First-principles data

stibnite Sb2S3 (space group Pnma, #62), point defect Au_i by hybrid DFT (HSE06) -> shortest Au–S bond length, q = +3 2.32 Å, shortest Au–S bond length, q = +1 2.28 Å, shortest Au–S bond length, q = -1 2.55 Å
Ge4SeS3 (space group P-1), interstitial Au, an ordered alloy by DD-RSH-CAM -> shortest Au–S bond length, q = +1 2.35 Å, shortest Au–Ge bond length, q = -1 2.42 Å
rhombohedral MoS2, point defect Au_Mo by DD-RSH-CAM -> shortest Au–S bond length, q = 0 2.36 Å, off-centre displacement of the Au atom at charge 0 0.50 Å, shortest Au–S bond length, q = -1 2.34 Å, off-centre displacement of the Au atom at charge -1 0.57 Å, shortest Au–S bond length, q = -2 2.33 Å, off-centre displacement of the Au atom at charge -2 0.60 Å